LDA run on SnGe3(110) (Imm2), film thickness: 11.9 Å, termination: H finished: surface energy referenced to the bulk and molecular H2 = 0.217 J/m^2
r²SCAN run on SiSn (P-3m1), (10-10) surface, 7.3 Å film, hydrogen-capped finished: surface energy referenced to the bulk and molecular H2 = 0.273 J/m^2